First-principles data

Crystal & Symmetry & System & Method & Theoretical VBM–CBM gap [eV] \\
\hline
Ti$_{2}$CaSrO$_{6}$ & P4/mmm & cell parameters taken from SrCaHf$_{2}$O$_{6}$ & DFT (r2SCAN) & 1.9 \\